Q: What does optB88-vdW on rev-vdW-DF2 geometries give for an ordered monolayer of the carboxylic acid C9H18O2 (R-COOH → RCOO* + H*, R = octyl, H* on a surface anion) on clean RuO2(110) (remark: not checked against measurements; r2SCAN+rVV10's magnetism here may be an artefact; a small difference, which magnifies errors; at one density or more, without spin, though the layer may be magnetic)?
A: The differential reaction energy per molecule from 2.55 to 3.40 molecules/nm² (negative = favorable) is -2.5 eV.

Task: estimate the HSE06 on r2SCAN geometries result for an O atom (bonded to 2 In and 2 Zn; 3.35 Å from the defect) at an O vacancy (charge 0; the missing O was bonded to 2 In and 2 Zn; nearest metals In at 1.2 Å, Zn at 2.0 Å, In at 2.5 Å, Zn at 2.7 Å and Zn at 3.6 Å) in a-InZnO (In:Zn = 1:5) (remark: such values missed their lab check; a learned potential made the glass).
Answer: ¹⁷O quadrupolar coupling constant C_Q 4.37 MHz